Simulation summary

r²SCAN+DMFT at 600 K with a fixed double counting run on tetragonal Cr4Fe2Mn (I4/mmm), double counting: fixed, bands: r2scan, kelvin: 600 finished: magnetic-ion contribution to the states at the poorer edge of the DMFT gap (0 if there is no gap or a wide band sets it) = 0.00 %
r²SCAN run on tetragonal AsBaCo2P (I4mm) finished: E_form = -0.74 eV/atom
r²SCAN run on hexagonal CoNiPd6Si4 (P-62m) finished: total magnetic moment per atom = 0.00 μB per atom
r²SCAN run on Ag2Ir2O5 (C2/m) finished: maximum atomic magnetic moment μ_max = 0.42 μ_B, spontaneous magnetization = 0.00 T, magnetic energy difference ΔE = E_other − EFM (lowest-energy other order) = -6 meV per magnetic atom
r²SCAN+U run on WO(BO3) (C2/m) finished: mean atomic volume = 11.8 Å³ per atom
r²SCAN run on rhombohedral Mn2Pd3Ti5 (11-20) surface (R-3m) finished: surface energy γ = 1.63 J m-2
r²SCAN run on orthorhombic BMo3 (Cmcm) finished: bulk modulus B0 = 287 GPa
r²SCAN run on Ba3BiSnO4 (P1) finished: total magnetic moment per atom = 0.00 μB per atom
r²SCAN run on hexagonal InN3Ti3 (P63/mmc) (remark: the magnetic order is undecided) finished: maximum atomic magnetic moment μ_max = 0.20 μ_B, spontaneous magnetization = 0.00 T, absolute DOS spin polarization at EF = 0.00 %, magnetic energy difference ΔE = E_other − EFM (lowest-energy other order) = -1 meV per magnetic atom
r²SCAN run on triclinic Ba3MoS6 (P1) finished: E_form = -1.71 eV/atom
r²SCAN+rVV10 run on Bi2AlO5 (P4/mmm) finished: crystal density = 8.24 g/cm³, decomposition energy ΔEd (compound minus competing phases) = 318 meV/atom, cohesive energy per atom = 4.49 eV/atom, DOS(EF) = 0.37 per eV per atom
r²SCAN run on Al6Ge (Fm-3m) finished: mean atomic volume = 18.1 Å³ per atom